{"formula": "amorphous mixed oxide of indium, gallium and zinc in the atomic proportions 2:1:3", "case": "H atom (of a hydroxyl; nearest O at 1.005 and 1.64 Å; its O has In at 2.20 Å (which has 5 O), Zn at 2.26 Å (5 O), In at 2.40 Å (6 O)) at interstitial H (charge +1; as a hydroxyl; nearest metals In at 2.5 Å, In at 2.6 Å, Ga at 2.6 Å, Zn at 2.7 Å and In at 2.7 Å)", "xc": "LAK on r²SCAN geometries", "remark": "such values missed their lab check, which had only other elements; a learned potential made the glass", "quadrupole coupling C_Q of ²H [MHz]": 0.175, "field-gradient asymmetry η": 0.07}
{"formula": "amorphous mixed oxide of indium, gallium and zinc in the atomic proportions 2:3:1", "case": "H atom (neighbours Ga at 1.63 Å (which has 4 O); nearest O at 2.54 and 2.67 Å) at an O vacancy holding one H (charge +1; as H on metal; the missing O was bonded to 1 In and 2 Ga; nearest metals Ga at 1.6 Å, In at 2.5 Å, Ga at 2.8 Å, Ga at 2.8 Å and In at 3.2 Å)", "xc": "LAK on r²SCAN geometries", "remark": "such values missed their lab check, which had only other elements; a learned potential made the glass; includes a lasting rearrangement of the glass", "quadrupole coupling C_Q of ²H [MHz]": 0.066, "field-gradient asymmetry η": 0.06}
{"formula": "In-Ga-O in the amorphous phase (In:Ga at. ratio 1:2)", "case": "H atom (of a hydroxyl; nearest O at 0.971 and 2.31 Å; its O has Ga at 1.92 Å (which has 5 O), In at 2.10 Å (5 O)) at interstitial H (charge +1; as a hydroxyl; nearest metals Ga at 2.4 Å, In at 2.6 Å, Ga at 3.1 Å, Ga at 3.2 Å and In at 3.2 Å)", "xc": "HSE06 on r²SCAN geometries", "remark": "such values missed their lab check, which had only other elements; a learned potential made the glass; includes a lasting rearrangement of the glass", "quadrupole coupling C_Q of ²H [MHz]": 0.278, "field-gradient asymmetry η": 0.11}
{"formula": "Ga-Zn-O in the amorphous phase (Ga:Zn at. ratio 2:1)", "case": "H atom (of a hydroxyl; nearest O at 0.998 and 1.78 Å; its O has Ga at 1.88 Å (which has 4 O), Ga at 1.89 Å (4 O)) at an O vacancy holding two H (charge +2; as one H on metal and a hydroxyl; the missing O was bonded to 2 Ga and 2 Zn; nearest metals Ga at 1.9 Å, Zn at 1.9 Å, Ga at 2.4 Å, Zn at 2.5 Å and Zn at 3.3 Å)", "xc": "HSE06 on r²SCAN geometries", "remark": "such values missed their lab check, which had only other elements; a learned potential made the glass", "quadrupole coupling C_Q of ²H [MHz]": 0.200, "field-gradient asymmetry η": 0.10}
{"formula": "amorphous In-Ga-Zn oxide (In:Ga:Zn = 5:1:6)", "case": "H atom (of a hydroxyl; nearest O at 0.983 and 1.79 Å; its O has In at 2.06 Å (which has 6 O), In at 2.42 Å (5 O)) at interstitial H (charge +1; as a hydroxyl; nearest metals Ga at 2.4 Å, In at 2.6 Å, Zn at 2.9 Å, In at 3.1 Å and In at 3.2 Å)", "xc": "HSE06 on r²SCAN geometries", "remark": "such values missed their lab check, which had only other elements; a learned potential made the glass", "quadrupole coupling C_Q of ²H [MHz]": 0.236, "field-gradient asymmetry η": 0.08}
{"formula": "amorphous mixed oxide of indium, gallium and zinc in the atomic proportions 1:4:1", "case": "H atom (neighbours Ga at 1.53 Å (which has 3 O); nearest O at 2.72 and 2.82 Å) at an O vacancy holding one H (charge -1; as H on metal; the missing O was bonded to 3 Ga; nearest metals Ga at 1.7 Å, Ga at 1.7 Å, Ga at 1.7 Å, Ga at 3.5 Å and Ga at 3.7 Å)", "xc": "r²SCAN", "remark": "such values missed their lab check, which had only other elements; a learned potential made the glass; metals trap two of the electrons, and in HSE06 such forms are almost never as stable as charge +1", "quadrupole coupling C_Q of ²H [MHz]": 0.084, "field-gradient asymmetry η": 0.02}
{"formula": "amorphous Ga-Zn oxide (Ga:Zn = 5:1)", "case": "H atom (of a hydroxyl; nearest O at 1.032 and 1.47 Å; its O has Ga at 1.90 Å (which has 4 O), Zn at 1.97 Å (4 O)) at interstitial H (charge +1; as a hydroxyl; nearest metals Ga at 2.3 Å, Zn at 2.3 Å, Ga at 2.7 Å, Ga at 3.0 Å and Ga at 3.6 Å)", "xc": "r²SCAN", "remark": "such values missed their lab check, which had only other elements; a learned potential made the glass", "quadrupole coupling C_Q of ²H [MHz]": 0.131, "field-gradient asymmetry η": 0.18}
{"formula": "InGaZnO4 (amorphous, low density, 5.24 g/cm³)", "case": "H atom (of a hydroxyl; nearest O at 0.972 and 2.15 Å; its O has Zn at 1.90 Å (which has 4 O), In at 2.14 Å (5 O)) at interstitial H (charge +1; as a hydroxyl; nearest metals Zn at 2.5 Å, In at 2.7 Å, Zn at 3.0 Å, Zn at 3.1 Å and Ga at 3.4 Å)", "xc": "HSE06 on r²SCAN geometries", "remark": "such values missed their lab check, which had only other elements; a learned potential made the glass; includes a lasting rearrangement of the glass", "quadrupole coupling C_Q of ²H [MHz]": 0.278, "field-gradient asymmetry η": 0.09}